Formula & Case & Theory & Remark & Result \\
\hline
a-SiO$_{2}$/largely crystalline HfO$_{2}$ stack with a dipole layer of 75% Al/25% W oxide & - & r²SCAN & a learned potential made the glass & change in threshold voltage 0.065 V; added thickness 2.552 Å; excess energy per cation over the crystalline oxide 0.353 eV \\
film of LaRh$_{2}$ on Si (110) & - & r2SCAN with HSE06 band edges & this method failed its lab check & Φ$_{Bn}$ 0.36 eV; Φ$_{Bp}$ 0.76 eV \\
tetragonal GeO$_{2}$ (100)/LiB$_{3}$O$_{5}$ (100) heterostructure & - & r2SCAN+rVV10 with HSE06 band edges & - & VBM of the film relative to the substrate 0.62 eV; CBM of the film relative to the substrate -4.05 eV \\
Sr$_{3}$SnO (110) on CaGeN$_{2}$ (110) & - & r2SCAN+rVV10 & - & minimum interfacial distance 2.44 Å; interface dipole potential step ΔV -1.13 eV \\
film of TiH$_{2}$ on AlN (0001) & - & r²SCAN & - & interfacial energy 1.86 J m-2 \\
film of YRh$_{5}$ on SiGe (100) & - & r2SCAN with HSE06 band edges & this method failed its lab check & Φ$_{Bn}$ 0.73 eV; Φ$_{Bp}$ 0.30 eV \\
film of ScIn$_{3}$ on Ga$_{2}$AsSb (110) & - & r2SCAN with HSE06 band edges & this method failed its lab check & Φ$_{Bn}$ 0.06 eV; Φ$_{Bp}$ 0.35 eV \\
Co$_{2}$Si (001) on LaYO$_{3}$ (001) & - & r2SCAN+rVV10 & this method failed a lab check: work of separation & ideal work of separation (W$_{sep}$) 2.03 J m-2 \\
CdTe (110)/InGaSb$_{2}$ (100) [zincblende (110)] heterostructure, fit 3 & - & r2SCAN+rVV10 with dielectric-dependent hybrid r2SCAN band edges & this method missed its lab check & VBM of the film relative to the substrate -1.01 eV; CBM of the film relative to the substrate 0.55 eV \\
Pd (100) on Bi$_{12}$GeO$_{20}$ (100) & - & r2SCAN+rVV10 & - & minimum interfacial distance 2.05 Å \\
film of RhSn$_{2}$ on InAlP$_{2}$ (110) & - & r²SCAN & - & interfacial energy 0.91 J m-2 \\
Pnma BaCeO3(010) on Fm-3m PbSe(100) & - & r2SCAN+rVV10 & - & ideal work of separation (W$_{sep}$) 0.86 J m-2; minimum interfacial distance 2.43 Å; interface dipole potential step ΔV -1.99 eV \\
β-(Al$_{0.375}$Ga$_{0.625}$)$_{2}$O$_{3}$/β-Al$_{0.75}$In$_{0.25}$GaO$_{3}$, (001) orientation, at the in-plane lattice constant of β-Ga$_{2}$O$_{3}$ & - & a dielectric-dependent hybrid+SOC & this method failed a lab check: barrier for holes & VBM of the first layer relative to the second layer -0.010 eV \\
film of ZrCu$_{5}$ on AlN (10$\bar{1}$0) & - & r²SCAN & - & interfacial energy 1.55 J m-2 \\
Fm-3m PaN(110) on F-43m CdS(110) & - & r2SCAN+rVV10 & this method failed a lab check: work of separation & ideal work of separation (W$_{sep}$) 1.68 J m-2 \\
NiSi$_{0.5}$Ge$_{0.5}$(010)/Si$_{0.5}$Ge$_{0.5}$(001) contact with Pd_Ni at the interface & 1.62×10¹⁴/cm² & HSE06 & an idealized interface; the same calculation in r2SCAN failed its lab check & site energy when replacing nickel in the second atomic layer of NiSi$_{0.5}$Ge$_{0.5}$, with the main interface site taken as zero 0.00 eV; E(Ni site, bulk NiSi$_{0.5}$Ge$_{0.5}$) − E(main interface site) 0.26 eV \\